DFT results

HSE06 gives a defect pair of Mg replacing Si and F at an interstitial site in 4H-SiC (4H polytype, charge +1, spin 1, on the quasi-cubic site of Si, about Cs symmetry, nucleus: C with 3 Si at 1.83 to 1.85 Å and 1 Mg at 2.03 Å, 3.59 Å from the atom with the most spin) a carbon-13 contact hyperfine coupling of 10.2 MHz, an anisotropic ¹³C HFC A_aniso (A∥ = A_iso + 2A_aniso) of 10.3 MHz, a net unpaired spin inside the atomic Voronoi polyhedron of 0.210 electrons, a s-projected spin magnetization within the atom's PAW sphere of 0.007 electrons and a p-projected spin magnetization within the atom's PAW sphere of 0.119 electrons. PBEsol on HSE06 geometries predicts that a substitutional Pt impurity in cubic C (space group Fd-3m) (charge -1, spin 3/2, about Td symmetry, nucleus: C with 4 C at 1.49 to 1.56 Å, 2.59 Å from the atom with the most spin, mean of 12 alike) has a carbon-13 contact hyperfine coupling of -0.26 MHz, an anisotropic ¹³C HFC A_aniso (A∥ = A_iso + 2A_aniso) of 0.51 MHz and a net unpaired spin inside the atomic Voronoi polyhedron of 0.022 electrons.